DFT results

- Mg-doped InAs (F-43m, 6.25% of In sites substituted, 1.1×10²¹ cm⁻³), neutral dopant repeated periodically, cell clamped at the dopant-free r2SCAN+rVV10 lattice, SO coupling ignored: r²SCAN (remark: the same calculation in HSE06 missed its lab check) upward shift of the absorption onset energy 0.697 eV, hole optical effective mass 0.528 mₑ, unscreened plasma energy ħω_p 1.70 eV
- dissociation of adsorbed Al(CH3CH(CH2)CH3)(Me-amd) into Al(CH3CH(CH2)CH3)* and Me-amd* on Al/Ir-terminated IrAl(110), Me-amd: N,N'-dimethylacetamidinate: r²SCAN+rVV10//rev-vdW-DF2 (remark: this method puts whole depositions too far uphill) ΔE of reaction with adsorbates at infinite separation -0.02 eV
- CHCO* on Mo(111): rev-vdW-DF2 d(C_ads–Mo_surf), shortest 2.23 angstrom, d(O_ads–Mo_surf), shortest 2.02 angstrom, r(C–H) within the adsorbate 1.13 angstrom, length of the C–C bond in the adsorbed state 1.48 angstrom, r(C–O) within the adsorbate 1.36 angstrom
- reaction CH2CN(g) + e⁻ → CN(g) + CH2⁺(g) + 2e⁻, parent molecule: cyanomethyl radical: CCSD(T)//ωB97X-D3(BJ) (remark: not checked against measurements) E_th (thermochemical, 0 K) 16.15 eV